Simulation summary

We ran hybrid DFT (HSE06) on rhombohedral Pt$_4$Ag(0001) [R$\bar{3}$m] (film thickness 11.6 Å) and found that its calculated bandgap is 0.00 eV. When the (101) surface of Y2Pd2Ga [P4/mbm] (11.5 Å film) is calculated with hybrid DFT (HSE06), the calculated bandgap is 0.00 eV. When the (100) surface of TiRuSi [Pnma] (12.1 Å film) is calculated with DFT (PBEsol), the calculated bandgap is 0.00 eV. We ran hybrid DFT (HSE06) on shandite-type Rh$_3$In$_2$S$_2$ and found that its calculated bandgap is 0.00 eV. We ran M06-2X on chalcopyrite magnesium silicon nitride [I$\bar{4}$2d] and found that its calculated bandgap is 7.54 eV. Measurements on MgSiN2 (Pna21) find a band gap of 5.6 eV (X-ray emission and absorption). We ran hybrid DFT (HSE06) on hexagonal BaAu$_3$Bi$_3$(0001) [P6$_3$/m] (film thickness 9.6 Å) and found that its calculated bandgap is 0.00 eV. We ran hybrid DFT (HSE06) on tetragonal La$_5$Ag$_4$Cu(110) [P4/mmm] (film thickness 10.4 Å) and found that its calculated bandgap is 0.00 eV. When monoclinic Ti$_8$Ir$_2$Ga(110) [C2/m] (film thickness 12.3 Å) is calculated with hybrid DFT (HSE06), the calculated bandgap is 0.00 eV. When monoclinic Bi$_2$Sb$_4$SeTe$_8$ [Cm] is calculated with r2SCAN-L, the calculated bandgap is 0.48 eV. We ran HSEsol on the (001) surface of HfTa5Mo6 [Immm] (20.4 Å film) and found that its calculated bandgap is 0.00 eV. We ran hybrid DFT (HSE06) on the (100) surface of Zr6MoRh [I4/mmm] (4.6 Å film) and found that its calculated bandgap is 0.00 eV. When the (100) surface of Cu2GeSSe2 [Cmc21] (11.5 Å film) is calculated with hybrid DFT (HSE06), the calculated bandgap is 1.50 eV. We ran HLE17 on Nb4CoRu3Al2 [C2] and found that its calculated bandgap is 0.00 eV. When CsKCuBrCl6 [I-4m2] is calculated with hybrid DFT (HSE06), the calculated bandgap is 1.54 eV. When Sc3O [R-3c] is calculated with DFT (r2SCAN), the calculated bandgap is 0.00 eV. When cubic Pd$_2$Ni$_6$N(111) [Fm$\bar{3}$m] (film thickness 16.9 Å) is calculated with hybrid DFT (HSE06), the calculated bandgap is 0.00 eV. We ran SG4 on orthorhombic YZn$_2$Ge$_2$(001) [Cmcm] (film thickness 7.9 Å) and found that its calculated bandgap is 0.00 eV. When the (100) surface of RbCuFCl2 [I4/mcm] (10.9 Å film) is calculated with HSE12s, the calculated bandgap is 0.00 eV. When monoclinic Ba$_2$SrZn$_3$O$_6$ [C2] is calculated with rMGGAC, the calculated bandgap is 3.04 eV. We ran rev-vdW-DF2 on cubic Mn$_3$Ir(111) [Pm$\bar{3}$m] (film thickness 6.2 Å) (remark: doubtful) and found that its calculated bandgap is 0.00 eV. When bulk Mn3Ir (L12 (AuCu3 type), Pm-3m) is measured, the band gap is 0 eV (metallic, no gap). We ran HSEsol on Au2CuZn4 [R-3m] and found that its calculated bandgap is 0.00 eV. When the (11-20) surface of Li2TiN2 [P-3m1] (7.6 Å film) is calculated with HSE12s, the calculated bandgap is 2.21 eV. We ran hybrid DFT (HSE06) on hexagonal TiBiSe$_2$ [P$\bar{6}$m2] and found that its calculated bandgap is 0.00 eV. When tetragonal Sc$_4$Zr [I4/m] is calculated with hybrid DFT (HSE06), the calculated bandgap is 0.00 eV. We ran r2SCAN+rVV10 on the (110) surface of orthorhombic cobalt phosphosulphide (CoPS) [Pmn2$_1$] (film thickness 13.3 Å) and found that its calculated bandgap is 0.16 eV. In experiments on bulk CoPS (pyrite-type derivative, tetragonal), the band gap is 0.4 eV (298 K). When orthorhombic V$_2$MoB$_4$ [Immm] is calculated with HSE12s, the calculated bandgap is 0.00 eV. When tetragonal CoNiCu$_3$ [I4mm] is calculated with r2SCAN+rVV10, the calculated bandgap is 0.00 eV. We ran hybrid DFT (HSE06) on monoclinic Zr$_4$NiS$_8$(100) [C2/m] (film thickness 4.2 Å) and found that its calculated bandgap is 0.00 eV. When orthorhombic CaNi$_2$P$_4$(010) [Fddd] (film thickness 6.9 Å) is calculated with HISS, the calculated bandgap is 0.00 eV. We ran hybrid DFT (HSE06) on the (100) surface of CaPtPdGa2 [P4/nmm] (8.2 Å film) and found that its calculated bandgap is 0.00 eV. When monoclinic La$_2$WMoC$_3$(010) [Cm] (film thickness 5.1 Å) is calculated with rev-vdW-DF2, the calculated bandgap is 0.00 eV. We ran hybrid DFT (HSE06) on tetragonal Y$_5$RhAu$_4$(110) [P4/mmm] (film thickness 5.0 Å) and found that its calculated bandgap is 0.00 eV.